Calculated properties

At the DFT-HSE06 level, CdHg2MgS4 in #8 shows a computed smallest direct gap of 1.600 eV.
At the DFT-HSE06 level, CaZrSe2 in #194 shows a computed smallest direct gap of 0.994 eV.